Within DFT (r2SCAN), La4Y3AlO12 (P-1) is found to have a volume of 14 Å³/atom.

KCsSb3 (Fmmm, No. 69) was studied in DFT (LDA) (remark: doubtful: it includes the strain energy of another functional's geometry), where its formation energy equals -0.3 eV/atom.

Mn4Pt4Ni (I4/mmm) was studied in DFT (PBEsol) (remark: not the ground state), where its volume equals 14 Å³/atom.

Within WC, Mn2BaGe2 (I4/mmm, No. 139) is found to have a calculated band gap of 0.0 eV.

Within SCAN+rVV10, C34H24Te2 (C2/c, No. 15) is found to have a hole mass (harmonic mean over directions) of 1.105 m_e.

InGaN2 (R3m) (+2.4% shear strain between [11-20] and [1-100]) was studied in DFT (PBEsol), where its energy relative to the unstrained cell equals 1.943 meV/atom and its shear stress equals 1.939 GPa.

Within hybrid DFT (HSE06), PbTl2F2I4 (I4/mmm, No. 139) is found to have a mean electron effective mass of 0.37 m_e.

Au3SiTe4 (I-42m) was studied in DFT (PBEsol), where its density of states within about 0.2 eV of the Fermi level equals 0.476 states/eV per atom.

In experiments on Fe2ZnO4 (Fd-3m), the ordered moment is 4 μB (for Fe, 4.2 K). Fe2ZnO4 (I41/amd, No. 141) was studied in DFT (PBEsol) (remark: doubtful), where its density of states within about 0.4 eV of the Fermi level equals 0.627 states/eV per atom and its largest spin moment on one atom equals 3.578 μB.

B7N3P3As (Imm2, No. 44) (+2.4% uniaxial strain along [001], other dimensions held) was studied in PET-OMAD-S+D3(BJ) (machine-learned potential), where its energy relative to the unstrained cell equals 7.480 meV/atom and its uniaxial stress, positive in tension equals 10.65 GPa.

Within DFT (r2SCAN), ordered ScSe0.2S0.8 (Immm, No. 71) (-0.5% uniaxial strain along [100]) is found to have a longest distance from S to its first shell of neighbours of 2.637 Å and a mean transverse strain of 0.160 %.

Rh3Cr2 (I4/mmm, No. 139) was studied in PET-OMat-S (machine-learned potential) (remark: without LO-TO splitting), where its highest zone-center phonon frequency equals 215 cm-1.

WO3 (Pbcn, No. 60) (at 8 GPa) was studied in r²SCAN+SOC (remark: doubtful: the result may have an error that comes from the set-up or the analysis), where its hole mass (harmonic mean over directions) equals 2.096 m_e.

GeSeS (P4/mbm, No. 127) was studied in DFT (PBEsol), where its density of states within about 0.4 eV of the Fermi level equals 0.156 states/eV per atom.

La4Pd5In (P4/mmm) was studied in SevenNet-l3i5 (machine-learned potential), where its elastic constant C44 equals 3.20 GPa, its Poisson's ratio (Hill average) equals 0.446, its longitudinal speed of sound in a polycrystal equals 3.059 km/s, its transverse speed of sound in a polycrystal equals 0.954 km/s and its elastic Debye temperature equals 112.8 K.

Within DFT (PBEsol), MnCo2B4 (Immm) is found to have a shear modulus (Hill average) of 166.1 GPa, a Young's modulus (Hill average) of 422.6 GPa, a Poisson's ratio (Hill average) of 0.273, a longitudinal speed of sound in a polycrystal of 8.794 km/s, a transverse speed of sound in a polycrystal of 4.917 km/s and an elastic Debye temperature of 833.9 K.